Computed values

compound & system & method & remark & shortest bond from adsorbate H to surface Co [Å] & largest change in C-H bond length on adsorption [Å] & largest change in C-N bond length on adsorption [Å] & largest change in Si-N bond length on adsorption [Å] \\
\hline
SiH3(NiPr2) adsorbed on bare Co(0001) & coverage 1.19 per nm², intact & r²SCAN+rVV10 & at best metastable, as a reacted form is lower in r2SCAN+rVV10 & 2.00 & 0.049 & -0.022 & 0.020 \\